First-principles data

HSE06 predicts that an B atom at an interstitial site inside a suspended 1T-PtSe2 monolayer (remark: such values missed their lab check) has a transition level above valence band (+1/0) of 0.38 eV, a transition level below conduction band (+1/0) of 1.59 eV, a transition level relative to the vacuum level (+1/0) of -5.75 eV, a transition level above valence band (0/-1) of 1.47 eV, a transition level below conduction band (0/-1) of 0.51 eV and a transition level relative to the vacuum level (0/-1) of -4.66 eV.
B3LYP-D4/C-PCM predicts that the second transition state in the aqueous oxidation of the Ge-Ge bond of Ge(OH)F2-GeH3 (a cluster model of germanium) by peracetic acid (3 further explicit waters, etchant at 1 mol/L, multistep oxidation; at this point: H transfer) has a Ge-Ge distance (bond to the leaving group) of 6.785 Å and a magnitude of the imaginary frequency of 533 cm-1.
r2SCAN+rVV10//rev-vdW-DF2 predicts that the reaction MoCp(CO)2(NO)* + O* → MoCp(CO)(NO)* + CO2* on Mo(110) precovered with 11.4 O per nm² (surface cell area 1.75 nm²) (remark: the same calculation in rev-vdW-DF2 missed its lab check on clean surfaces' barriers; the layer rearranges into a higher form than its reference, and a lower one may exist; the layer rearranges into a lower form than its reference; the layer has a lower arrangement that the search missed) has an activation barrier from the separately adsorbed reactants of 2.29 eV.
TASK on r2SCAN geometries gives 4H-SiC (P63mc) at a substitutional Se doping level of 7.6×10²⁰/cm³ (1.56% of Si lattice sites) (periodic supercell, dopant charge state q = 0, k site next to 4 C, undoped r2SCAN cell parameters, site point group 3m, SOC not included) (remark: not checked against measurements; another form is close in energy, and other methods may prefer it) a computed mean energy of the impurity band in the gap (above the valence band edge) of 2.06 eV, a computed bottom of the impurity band in the gap (above the valence band edge) of 1.72 eV, a computed top of the impurity band in the gap (above the valence band edge) of 2.22 eV, a filling of the impurity band in the gap of 100 %, a share on Se of the impurity band in the gap of 21 % and a share on Se's neighbors of the impurity band in the gap of 46 %.
PBEsol on HSE06 geometries predicts that Co_C in diamond (C) (charge 0, spin 1/2, about C2v symmetry, nucleus: Co with 4 C at 1.73 to 1.75 Å, part of the defect and with the most spin) (remark: not checked against measurements) has a quadrupole coupling eQVzz/h of ⁵⁹Co of -157 MHz.
ωB97X-D3(BJ) predicts that the product complex of the gas-phase protolysis Ru(MeCp)2 + N2H4 → Ru(NH2NH)(MeCp) + MeCpH (singlet; MeCpH: 1-methylcyclopentadiene) has an entropy at 298 K and 1 bar relative to the separated reactants of -165.6 J/(mol K) and a total Hirshfeld charge on the first reactant's atoms of 0.02 e.
HISS predicts that La_Zr in hafnium zirconium oxide HfZrO4 (Pc) (net magnetization 1 μB (q = 0), 0 μB (q = -1)) (remark: the same atoms are lower as another defect; this method missed its lab check) has a transition level above valence band (0/-1) of 1.18 eV and a transition level below conduction band (0/-1) of 5.32 eV.
harmonic transition-state theory on optB88-vdW//rev-vdW-DF2 gives CH2N* → HCN* + H* on Al-terminated θ-CuAl2(001) with 8.2 N/nm² preadsorbed (surface cell area 1.46 nm²) (remark: the same calculation in rev-vdW-DF2 missed its lab check on clean surfaces' barriers; the surface itself rearranges; the layer rearranges into a higher form than its reference, and a lower one may exist; the layer has a lower arrangement that the search missed; the search may have missed a lower arrangement of the layer; may include a further rebuilding of the surface) a log10 of the forward rate constant in s⁻¹ (200 °C) of 2.3, a log10 of the forward rate constant in s⁻¹ (300 °C) of 4.2 and a log10 of the forward rate constant in s⁻¹ (400 °C) of 5.5.
optB88-vdW//rev-vdW-DF2 predicts that the reaction Ni(dmap)2* → Ni(dmap)* + dmap* on Ni/Si-terminated NiSi(111) precovered with 10.4 O per nm² (1.54 nm² cell, dmap: 1-dimethylamino-2-propoxide) (remark: the same calculation in rev-vdW-DF2 missed its lab check on clean surfaces' barriers; the surface itself rearranges; the layer rearranges into a lower form than its reference; the layer has a lower arrangement that the search missed; the barrier may be far too high, as the path may not begin at the reactant's lowest pose; counts from the reactant's rearranged layer; the top may be too high, as its layer is in a higher form than the reactant's; may include a further rebuilding of the surface; a lower path may have been missed) has a reverse activation barrier from the separately adsorbed products of 4.82 eV.
r2SCAN ΔSCF on HSE06 geometries gives a Hf atom (bonded to 5 O at 1.90 to 2.12 Å; 2.2 Å from the defect's centre; 1.6 Å into the amorphous HfO2 from the interface) at an O vacancy (charge +2; 0.5 Å into the amorphous In3GaZn2O8 from the interface) in a stack of a-HfO2 on a-In3GaZn2O8 (remark: atoms' shifts narrowly missed their lab check; one small model of the interface; includes a wider rearrangement of the stack; the frozen core made Hf's shifts 21% too large in test molecules) a core-level Hf 4f binding-energy shift (relative to the mean line inside the amorphous HfO2 without the defect) of 0.25 eV.
r2SCAN+rVV10 gives the reaction O-GaMe2* + H2O → O-GaMe(OH)* + CH4 (co-reactant's ligand exchange; following O-H* + GaMe3 → O-GaMe2* + CH4; the grafted Ga is bonded to one O and one OH of the surface) on hydroxylated monoclinic HfO2(-111), with 2.3 terminal OH and 2.3 bridging OH per nm² (1.31 nm² cell) a highest occupied level of the slab (before the step, relative to vacuum) of -6.58 eV, a lowest unoccupied level of the slab (before the step, relative to vacuum) of -2.08 eV and a change in the cell's outward dipole (at the transition state, from the surface before the step) of 0.31 e Å.
G0W0@ωB97X-D3(BJ)//ωB97X-D3(BJ) gives gaseous TiCp2Cl (name: chlorobis(cyclopentadienyl)titanium) (remark: not checked against measurements) a binding energy of occupied level 7 (counted from the highest, with levels of like energy grouped) of 10.6 eV, a binding energy of occupied level 8 (counted from the highest, with levels of like energy grouped) of 11.1 eV, a binding energy of occupied level 9 (counted from the highest, with levels of like energy grouped) of 13.2 eV, a binding energy of occupied level 10 (counted from the highest, with levels of like energy grouped) of 13.3 eV, a binding energy of occupied level 11 (counted from the highest, with levels of like energy grouped) of 14.0 eV and a binding energy of occupied level 12 (counted from the highest, with levels of like energy grouped) of 14.0 eV.
rev-vdW-DF2//r2SCAN+rVV10 predicts that the reaction O-SiH3* + OH → O-SiH2* + H2O (hydrogen abstraction by a radical; following O-H* + SiH3(NiPr2) → O-SiH3* + HNiPr2; the grafted Si is bonded to one O of the surface) on α-cristobalite SiO2(101) with a single-silanol surface concentration of 4.9 × 10¹⁴ cm⁻² (1.63 nm² supercell) (remark: not checked against measurements; no saddle was found) has an overall barrier (largest rise from any state to a later one, desorption included) of 0.59 eV.
PBEsol on r2SCAN geometries predicts that Y diffusion via vacancies in tantalum nitride Ta2N (P-31m) (Ta-substitutional, in a pair with V_Ta, rich limits at Δμi = 0 or zero vacancy formation energy, whichever is reached first, without other compounds) (remark: the same calculation in r2SCAN missed its lab check; diffusion in real samples may be far faster) has an activation energy of diffusion with equilibrium vacancies (Ta-rich) of 6.36 eV and an activation energy of diffusion with equilibrium vacancies (N-rich) of 4.78 eV.
r2SCAN gives an O atom (bonded to 3 In and 1 Ga; 3.18 Å from the defect) at an O vacancy holding one H (charge +1; as H on metal; the missing O was bonded to 3 In; nearest metals In at 2.1 Å, In at 2.2 Å, In at 2.9 Å, In at 3.7 Å and In at 3.7 Å) in amorphous In-Ga-Zn-O (In:Ga:Zn = 4:1:1) (remark: not checked against measurements; a learned potential made the glass; without the cell's charged background, about 0.2 eV higher per unit of positive charge; with the core hole its sign may differ) an initial-state O 1s binding-energy shift (relative to its element's mean in the defect-free film) of 0.19 eV and an initial-state O 1s binding-energy shift (relative to the same atom without the defect) of -0.06 eV.
r2SCAN on HSE06 geometries gives K_Ga in monoclinic Ga2O3 (charge +2, spin 2, on the Ga site with 4 O at a mean 1.84 Å, about C1 symmetry, nucleus: O with 3 Ga at 2.00 to 2.04 Å and 1 K at 2.26 Å, 3.79 Å from the atom with the most spin) (remark: a lower, rearranged state exists; the ground state is unsure) a quadrupole coupling eQVzz/h of ¹⁷O of -10.7 MHz and a net spin on the atom (in its Voronoi cell) of 0.701 electrons.